Computed values

We ran LDA on GaAl5As4Sb2 [P1, triclinic] and found that its electron effective mass is 0.07 m₀.

When Mg4Cd3O7 [Imm2, orthorhombic] (uniaxially strained by +1% along [010]) is calculated with LDA, the electron effective mass is 0.23 m₀.

When ZrSi5N8 [I-4, tetragonal] is calculated with RPBE (remark: doubtful), the electron effective mass is 1.09 m₀.

When KGe2Br5 [I4/mcm, tetragonal] (fixed KSn2Br5 cell) is calculated with PBE (remark: doubtful), the electron effective mass is 0.40 m₀.

We ran PBEsol on Zn4Pb4S7Se [Cm, monoclinic] (remark: doubtful) and found that its electron effective mass is 0.34 m₀.

When wurtzite boron nitride (uniaxially strained by +2.4% along [1-100]) is calculated with revPBE, the electron effective mass is 0.43 m₀.

When cubic strontium tin oxide [Pm-3m, cubic] (fixed BaSnO3 cell) is calculated with PBE, the electron effective mass is 0.17 m₀.

We ran PBE on wurtzite AlN [P63mc] (+1% uniaxial strain along [11-20]) and found that its electron effective mass is 0.30 m₀.

When In2Ga3B3N8 [Pm] is calculated with LDA, the electron effective mass is 0.30 m₀.

We ran PBE on scandium orthoniobate [Cmmm, orthorhombic] and found that its electron effective mass is 0.88 m₀.

When Al2B2N3As [Pmm2] (at 4 GPa) is calculated with mBJ, the electron effective mass is 0.41 m₀.

When cubic barium metatitanate [Pm-3m, cubic] (under uniaxial strain of +1% in the [110] direction, other dimensions fixed) is calculated with vdW-DF-cx, the electron effective mass is 0.57 m₀. When unstrained BaTiO3 (phase not stated) is measured, the electron mass is 10 m_e (smallest effective mass, slightly oxygen-deficient).

When MoSeTe [P-6m2] is calculated with PBE+D3(BJ) (remark: doubtful), the electron effective mass is 0.47 m₀.

When CdZnMg2O4 [P-4m2, tetragonal] (under uniaxial strain of +2% in the [110] direction, other dimensions fixed) is calculated with RPBE, the electron effective mass is 0.25 m₀.

When silver(I) nitrite [Imm2, orthorhombic] (uniaxially strained by -1.2% along [100]) is calculated with LDA (remark: doubtful), the electron effective mass is 1.34 m₀.

When a sheet of Sn3SO6 (on the lattice of Pb3SO6) is calculated with PBEsol, the electron effective mass is 0.55 m₀.